According to r2SCAN, Pt₈ZnAl₂ (space group #12) has a bare intraband plasma frequency ħω_p of 3.59 eV, a minimum Drude plasma frequency over polarization directions of 3.28 eV, a negative of the ratio of the real to the imaginary part of the permittivity at 633 nm of 0.31, a total solar absorptance of an opaque surface of 35 %, a luminous transmittance T_lum for a 10 nm thin film of 20 % and a width of the hyperbolic region of 0.00 eV.

At the r2SCAN level, Ir₂PdZn₈ (space group #71) shows a bare intraband plasma frequency ħω_p of 5.06 eV, a minimum Drude plasma frequency over polarization directions of 3.47 eV, a lowest plasmon energy of 14.42 eV, a negative of the ratio of the real to the imaginary part of the permittivity at 633 nm of 0.23, a total solar absorptance of an opaque surface of 38 % and a luminous transmittance T_lum for a 10 nm thin film of 26 %.